crystal	symmetry	system	functional	remark	result
monoclinic HfO2	P21/c	Mo on Hf's site, charge +2, no free-carrier scattering, 1e20 defects/cm³, averaged over directions	PBEsol (partly with r2SCAN force constants) + T-matrix and Boltzmann transport	the same calculation in r2SCAN missed its lab check on dopants that give free carriers; the host's anharmonic force constants fit less well than usual	lattice thermal conductivity κL at room temperature in the mass-only approximation for defect scattering 12.7 W/(m·K)
4H-SiC	-	point defect Zr_Si, 4H, Si k site, neutral defect, directionally averaged	r2SCAN + T-matrix and Boltzmann transport	this method missed its lab check	lattice thermal conductivity at room temperature for a defect concentration of 1 × 10¹⁷ cm⁻³ 424 W/(m·K); kL (300 K, defect conc. 1e18 cm⁻³) 394 W/(m·K); lattice thermal conductivity at room temperature for a defect concentration of 1 × 10¹⁹ cm⁻³ 306 W/(m·K); κph (T = 300 K, N_def = 1 × 10²⁰ cm⁻³) 167 W/(m·K)
zinc-blende BP	F-43m	vacancy on B's site, charge -3, no free-carrier scattering, 1e20 defects/cm³	r2SCAN + T-matrix and Boltzmann transport	this method missed its lab check on dopants that give free carriers; a lower structure may have been missed; this charge state may not be the stable one	κL (300 K, boundary MFP 20 nm) 24.2 W/(m·K); κL (300 K, boundary MFP 100 nm) 49.4 W/(m·K); κL (300 K, boundary MFP 1000 nm) 88.2 W/(m·K)
wurtzite GaN	P63mc	Li on Ga's site, charge -2, no free-carrier scattering, averaged over directions	r2SCAN + T-matrix and Boltzmann transport	this method missed its lab check on dopants that give free carriers; the defect's scattering is probably a little low	lattice thermal conductivity at room temperature for a defect concentration of 1 × 10¹⁷ cm⁻³ 240 W/(m·K); kL (300 K, defect conc. 1e18 cm⁻³) 237 W/(m·K); lattice thermal conductivity at room temperature for a defect concentration of 1 × 10¹⁹ cm⁻³ 214 W/(m·K); κph (T = 300 K, N_def = 1 × 10²⁰ cm⁻³) 132 W/(m·K); lattice part of the thermal conductivity at room temperature with 1 × 10²¹ defects per cm³ 49.1 W/(m·K)